Crystal, Case, Method, Remark, "Scandium segregation energy relative to the mid-slab position, negative values favorable [eV per Sc]"
"substrate-free TiO2 film (tetragonal rutile, P42/mnm) with (110) orientation and 6 layers of cations", "2×1 in-plane supercell, bare slab, 2 Sc replacing Ti plus 1 O vacancy in a 38 Å² cell, dopants in the topmost cation layer", r2SCAN+rVV10, this method missed its lab check, -0.431